Calculated properties

* strontium hexafluoroplumbate(IV) (SrPbF6) in #225: TPSS (remark: doubtful: it includes the strain energy of another functional's geometry) ΔHf -2.74 eV atom⁻¹
* V2PdAgS4 in #164: HSE06 (remark: doubtful: it includes the strain energy of another functional's geometry) ΔHf -0.83 eV atom⁻¹
* Ba3Au2Cd2As4 in #164: HSE06 ΔHf -0.92 eV atom⁻¹
* SnBeSeTe in #186: HSE06 (remark: doubtful: it includes the strain energy of another functional's geometry) ΔHf -0.37 eV atom⁻¹
* RbSbTe2 in #160: r²SCAN+D4 ΔHf -0.59 eV atom⁻¹
* Cu2HgSnSeS2Te in #8: r²SCAN ΔHf -0.31 eV atom⁻¹
* Nb5Ga in #65: r²SCAN ΔHf -0.15 eV atom⁻¹
* BaYBS4 in C2/m: GGA-PBEsol ΔHf -1.58 eV atom⁻¹
* LiCdSeCl in #160: rSCAN (remark: doubtful: it includes the strain energy of another functional's geometry) ΔHf -1.31 eV atom⁻¹
* ordered CsMgAuSe0.5S1.5 in #8: GGA-PBEsol ΔHf -1.03 eV atom⁻¹
* Nb6MoZn in #139: HSE06 ΔHf 0.02 eV atom⁻¹
* Mo2IrNi in #65: GGA-PBEsol ΔHf -0.14 eV atom⁻¹
* Cd2Zn2S3Te in R3m: r²SCAN+D4 ΔHf -0.76 eV atom⁻¹
* WNb5C6 in P-6m2: SevenNet-l3i5 (machine-learned potential) ΔHf -0.08 eV atom⁻¹
* Ag3Pd in #221: r²SCAN ΔHf -0.07 eV atom⁻¹
* MgPd2In3 in P6/mmm: vdW-DF-C09 ΔHf -0.16 eV atom⁻¹
* CdZn2S2Se in P3m1: r²SCAN ΔHf -0.85 eV atom⁻¹
* LaCuRhGe2 in I-4m2: r²SCAN+rVV10 ΔHf -0.72 eV atom⁻¹
* SrCuAlSi2 in #119: LDA+SOC (remark: doubtful: it includes the strain energy of another functional's geometry) ΔHf -0.38 eV atom⁻¹
* CaScTaPt2 in #119: PET-MAD-S 1.6 (machine-learned potential) ΔHf -0.82 eV atom⁻¹
* Ba4CuAu3 in #187: r²SCAN+SOC ΔHf -0.54 eV atom⁻¹
* NbRuMo2 in Imm2: PET-OMAD-S (machine-learned potential) ΔHf 0.00 eV atom⁻¹
* CaCAs2 in #166: GGA-PBEsol ΔHf 0.31 eV atom⁻¹
* Ca2AgSn in P4/mmm: r²SCAN+SOC ΔHf -0.51 eV atom⁻¹
* Ca6Se4S in #5: MACE-MPA-0+D3(BJ) (machine-learned potential) ΔHf -1.90 eV atom⁻¹
* Nb3Ru in #223: OFR2 ΔHf -0.22 eV atom⁻¹
* Hf2SiC in #194: HSE06 ΔHf -0.86 eV atom⁻¹
* TiHfCN in P4mm: GGA-PBEsol ΔHf -1.42 eV atom⁻¹
* BaSrHgP2 in #36: GGA-PBEsol ΔHf -0.91 eV atom⁻¹
* Be2STe in I-42d: r²SCAN ΔHf -0.78 eV atom⁻¹
* CaNb2Pt2 in #139: rVV10 ΔHf -0.41 eV atom⁻¹
* WRuPtPd in #47: r²SCAN ΔHf -0.03 eV atom⁻¹